fluorinated monoclinic HfO2(001), with 7.6 bridging F per nm², surface Hf atom (bonded to 4 O and 2 F, and to Cl of the adsorbate; 0.9 Å below the adsorbate-free surface's top heavy atom) beside reacted SiCl4 (split into Cl3Si (on Hf and O) and Cl (on Hf)), coverage 0.95 per nm² | r2SCAN+rVV10 (remark: one of several forms of this termination; the surface is metastable, as it has a lower form; other products may be lower) | minimum Hf–O bond length: 2.03 Å | longest Hf–O bond: 2.30 Å | minimum Hf–F bond length: 2.07 Å | longest Hf–F bond: 2.09 Å | distance from surface Hf to the bonded Cl atom of the adsorbate: 2.42 Å